Crystal & Space group & Case & Functional & Remark & Result \\
\hline
coherent epitaxial V film on Au(100) & - & - & r²SCAN+rVV10 & - & ε = (a$_∥$ − a$_0$)/a$_0$, with a$_0$ from the film's own bcc (100) -2.5 % \\
reaction Ru(cyclo[CH2CHCHCHCHCH])* → Ru* + cyclo[CH2CHCHCHCHCH]* on Ru(0001) precovered with 9.8 O per nm² & - & 1.02 nm² surface supercell & harmonic transition-state theory on rev-vdW-DF2 & this method missed its lab check on clean surfaces' barriers; the barrier may be too high, as the path starts above the reactants' lowest state; the layer rearranges into a higher form than its reference, and a lower one may exist; DFT didn't follow the whole path & log10(k$_f$/s⁻¹) at 200 °C -17.6; log10(k$_f$/s⁻¹) at 300 °C -12.5; log10(k$_f$/s⁻¹) at 400 °C -9.0 \\
clean Si(001)-2×1, with one C atom in the nearest like top site that isn't bonded to the site & - & reaction GeH4(g) → GeH3* + H* (dissociative adsorption) at the two atoms of one dimer (bare Si and bare Si), 2.36 nm² cell & r²SCAN+rVV10 & this method missed its lab check on barriers & activation energy from the adsorbed state 0.27 eV; transition-state energy relative to the separated reactants -0.17 eV; reverse barrier 2.27 eV \\
complex of H with a Si dangling bond (three Si neighbors) in the vicinity of the Si(001)/Al$_2$O$_3$ interface & - & 0.6 Å into the silicon from its lower (001) interface with Al$_2$O$_3$ (interface 2) & HISS & one site in one model; a lower structure may be missing; the same calculation in HSE06 missed its lab check & E$_{bind}$ of H (isolated-atom reference, positive = stable against loss of the atom), same charge 0 with and without the atom 3.53 eV; binding energy E$_b$ with respect to a free H atom (E$_F$ at the Si VBM, E$_b$ > 0 if bound) 3.40 eV; binding energy E$_b$ with respect to a free H atom (E$_F$ at Si mid-gap, E$_b$ > 0 if bound) 3.53 eV; hydrogen binding energy referenced to the free atom for a Fermi level at the silicon conduction band edge (positive when bound) 3.23 eV \\
bcc W bicrystal with interstitial C at its Σ3 (111)[1$\bar{1}$0] symmetric tilt boundary & - & 0.17 nm² of boundary per C atom, tensile test along the boundary normal at T = 0 K, in-plane lattice constants held fixed, 30-site bicrystal, shortest in-plane dimension 4.5 Å, boundary separation 14 Å & r²SCAN & not checked against measurements; a rearranged structure's, as it gave way in part first, so it may depend much on the loading steps; usually a few % past an instability & ideal tensile strength (maximum normal stress) 47.2 GPa \\
acid hydrolysis of the Si–O bond in the SiO$_2$ cluster model Si(OH)$_2$F-OSiH$_3$ by aqueous H$_3$O⁺ & - & associative pathway, 6 additional explicit waters, etchant concentration 1 mol/L & PBE0-D3(BJ)/SMD//B3LYP-D4 & this method missed its lab check; probably too high, as the hydronium must stay beside the bond & activation free energy at 25 °C (largest rise from the reactants or any earlier minimum) 66.2 kJ mol⁻¹; base-10 logarithm of the per-bond Eyring rate in s⁻¹ at 25 °C and an etchant concentration of 1 mol L⁻¹ 1.2 \\
Si$_4$O$_5$N$_2$ in non-crystalline form & - & reaction Si-O + HF → Si-F + H-O of one molecule with one Si-O bond, encounter complex before reaction at one typical 1.59 Å bond, first shell of attacked Si: 4 O, of departing O: 2 Si, angle at O 128° & r²SCAN+rVV10 & a learned potential made the glass & net Bader charge of the silicon atom under attack 3.27 e; net atomic charge of the leaving O from Bader analysis -1.64 e; net atomic charge of the molecule's F from Bader analysis -0.79 e; Bader charge q(H) of the transferred atom 0.74 e \\
ordered Hf$_{0.5}$Zr$_{0.5}$O$_2$ & #65 & lanthanum substitutional on zirconium (LaZr) & DD-RSH-CAM & less sure for a partly filled d or f shell; a lower state may be missing; this method missed its lab check & (-/0) level relative to the valence band maximum 1.33 eV; (-/0) level's depth below the conduction band minimum 5.12 eV \\
zinc oxide & - & missing zinc atom (VZn), charge +1, spin 3/2, about C3v symmetry, nucleus: Zn with 4 O at 1.96 to 1.98 Å, 4.84 Å from the atom with the most spin, mean of 6 alike & HSE06 & - & site spin magnetisation (Voronoi-cell integration) 0.001 electrons; d-orbital spin population in the atom's PAW sphere 0.001 electrons \\
the hcp Ru(0001) / Al-terminated θ-CuAl2(110) junction & - & listed from the bottom up, matched at 13:4 surface cells, strained by up to 0.8%, each crystal's close-packed rows turned from the last one's by 14° & r²SCAN + Landauer transport & this method missed its lab check on sharp joins of pure metals; an idealized interface; may not be converged & area-specific resistance 1.37 fΩ m²; mean electron reflectance for upward incidence from the lower Ru 73.4 %; mean interface reflection probability for electrons from the upper CuAl$_2$ 50.1 %; area-normalised Landauer conductance, G/A 0.4497 ×10¹⁵ S/m² \\
Al_Hf–V_O complex at the 180° (010) domain wall in orthorhombic Pca2_1 Hf$_{0.5}$Zr$_{0.5}$O$_2$ & - & wall propagation by O passage through the cation plane, tetragonal mode flipped with zero polar-layer shift (local Pbca stacking), (001)-layered cations, total defect charge +1, sites (0, 0, 0) and (0.25, -0.25, 0.25) of the nonpolar prototype cell, 3-fold O site, areal pair density 1/(53 Å²) & r²SCAN on r²SCAN+rVV10 geometries & not checked against measurements & total barrier to moving the same area of domain wall with no defect present 0.774 eV \\
removal of NH$_2$ from gaseous RuCl(NH$_2$) to leave RuCl & - & - & CCSD(T)//ωB97X-D3(BJ) & not checked against measurements & BDE(0 K) 3.19 eV \\
gas-phase dissociative electron attachment e⁻ + HtBu-amd → (CH3)2CNHC(CH3)NC(CH3)3 + CH3⁻ & - & parent molecule: N,N'-di-tert-butylacetamidine & B2GP-PLYP-D3(BJ)//ωB97X-D3(BJ) & not checked against measurements & thermodynamic energy threshold E$_{thr}$ at 0 K 3.47 eV \\
atomic N on the stepped Ir(211) surface & - & nitrogen coverage of 1.4 nm⁻², most stable position & BEEF-vdW on rescaled rev-vdW-DF2 geometries & the same calculation in rev-vdW-DF2 missed its lab check on pure metals & nitrogen adsorption energy ΔE$_{ads}$ referenced to NH$_3$(g) − 3/2 H$_2$(g) (negative values are exothermic) 0.34 eV \\
amorphous In-Ga-Zn oxide (In:Ga:Zn = 1:2:1) & - & In atom (neighbours O at 2.05, 2.14, 2.16, 2.16 and 2.26 Å; nearest metal Ga at 2.97 Å; 2.91 Å from the defect) at interstitial H (charge 0; as H on metal; nearest metals Ga at 1.7 Å, Ga at 2.7 Å, In at 2.9 Å, Ga at 3.0 Å and Ga at 3.1 Å) & LAK on r²SCAN geometries & a learned potential made the glass; the isotropic part lacks core polarization; this form is never the stable one in HSE06 & ¹¹⁵In isotropic hyperfine coupling constant -32.5 MHz; smallest-magnitude principal value of the ¹¹⁵In hyperfine tensor -31.3 MHz; ¹¹⁵In hyperfine coupling tensor principal component (intermediate in magnitude) -32.9 MHz; strongest principal hyperfine coupling to the indium-115 nucleus -33.3 MHz \\
sinoite (disilicon dinitride oxide) & - & arsenic substitutional on silicon (AsSi) & G0W0@r²SCAN + r²SCAN relaxation energies & a charge may not be stable; an unsure finite-size correction; the carriers may be the host's own; the host's gap may be too narrow; not converged with the cell's size; not checked against measurements & (4-/3-) level relative to the valence band maximum 7.30 eV \\
rutile TiO2 with 2 Al for Ti and 1 O vacancy in 16 formula units & - & lowest arrangement found, (001) film clamped to the lattice of RuO2, space group Fmm2 & r²SCAN+rVV10 & not checked against measurements; the rutile cell can't hold a distortion that may lower it & average Al bond length 1.886 angstrom; minimum bond length around Al 1.866 angstrom; ECoN(Al) 6; maximum displacement d$_{max}$ of Al from its ideal site 0.06 angstrom; average Ti bond length 1.925 angstrom; minimum bond length around Ti 1.751 angstrom \\
HF$_2$⁻-induced splitting of SiF$_3$-SnH$_3$ (SiGeSn model cluster) at its Si–Sn bond under aqueous conditions & - & associative pathway, 3 additional explicit waters, etchant concentration 1 mol/L & LC-ωPBE-D3(BJ)/SMD//B3LYP-D4 & this method missed its lab check; the change with temperature is unreliable; rough, as its top isn't a saddle & base-10 logarithm of the per-bond Eyring rate in s⁻¹ at 80 °C and an etchant concentration of 1 mol L⁻¹ 7.5 \\
Zr(NEtMe)4 adsorbed on TiN(111), with a full layer of O in the places of the next N & - & intact molecule, surface coverage 0.68 nm^-2 & vdW-DF2 & an idealized termination; a bond of the surface opens & shortest N(adsorbate)-Ti(surface) bond length 2.09 angstrom \\
MoF6 adsorbed on bare rutile TiO2(110) & - & coverage 0.87 per nm², intact & HSE06-D3//r²SCAN+rVV10 & not checked against measurements; the gap nearly closes, so it's sensitive to the cell and method; depends on the slab's thickness; at best metastable, as a reacted form is lower in r2SCAN+rVV10 & ΔE$_{ads}$ (negative means binding) -0.83 eV \\
amorphous InGaZnO4 of low density (4.75 g/cm³) & - & Ga atom (neighbours O at 1.84, 1.85, 1.85 and 1.91 Å; nearest metal Ga at 3.06 Å; 4.77 Å from the defect) at an O vacancy (charge +1; the missing O was bonded to 1 In and 1 Ga; nearest metals Ga at 1.9 Å, In at 1.9 Å, In at 3.2 Å, Zn at 3.5 Å and Zn at 3.9 Å) & LAK on r²SCAN geometries & not checked against measurements; a learned potential made the glass; the isotropic part lacks core polarization; this form is never the stable one in HSE06 & ⁶⁹Ga isotropic hyperfine coupling constant 17.2 MHz; smallest-magnitude ⁶⁹Ga A-tensor principal value 14.5 MHz; gallium-69 principal hyperfine parameter A of intermediate magnitude 14.7 MHz; largest-magnitude ⁶⁹Ga A-tensor principal component 22.3 MHz \\
2H-molybdenum disulfide & #194 & lead substitutional on molybdenum (PbMo), growth conditions chosen to minimise the dopant's formation energy, chemical potentials of -1.34 eV (Pb) and -2.97 eV (Mo) referenced to the elements & r²SCAN+rVV10 with HSE06 band edges & not converged with the cell's size; not checked against measurements & formation energy at the VBM for charge state +2 5.32 eV \\
an adatom of Ti on free-standing monolayer SnO & - & - & r²SCAN+rVV10 + spin-orbit coupling & the electrons may not be bound; the same atoms are lower as another defect; an unsure charge correction; such values missed their lab check & (2-/0) level relative to the valence band maximum 3.92 eV; (2-/0) level's depth below the conduction band minimum -0.51 eV; (0/-2) charge transition level relative to the vacuum level -1.94 eV \\
gaseous BiF4⁺ & - & singlet, cation of: bismuth tetrafluoride & ωB97X-D3(BJ) & - & center-to-ligand Bi-F separation 1.914 angstrom; smallest fluorine–bismuth–fluorine angle 109 degrees; largest F–Bi–F bond angle 110 degrees \\